With r²SCAN, we obtain for the (20-23) CaSnZn surface in P63/mmc, no. 194 a specific surface energy of 0.82 J m-2.

With r²SCAN, we obtain for the (210) surface of Fe13Co3 in Pm-3m a specific surface energy of 2.68 J m-2.